When a surface Ir atom (bonded to 9 Ir, and to Cl of the adsorbate; 1.2 Å below the adsorbate-free surface's top heavy atom) beside intact adsorbed SiMe2Cl2 on Ir(111), with a quarter layer of O in fcc hollows (2×2) (coverage 0.98 per nm²) is calculated with r²SCAN ΔSCF on r²SCAN+rVV10 geometries (remark: its lab check passed, but had no case like this; at best metastable, as a reacted form is lower), the binding energy of the Ir 4f7/2 photoemission line (zero at the Fermi level, calibrated using one measured line) is 60.31 eV, the XPS chemical shift of Ir 4f7/2 from the substrate component is -0.49 eV, the initial-state term of ΔEB(Ir 4f7/2) relative to the substrate line is -0.50 eV and the final-state relaxation term in BE(Ir 4f7/2) − BE(substrate Ir 4f7/2) is 0.01 eV.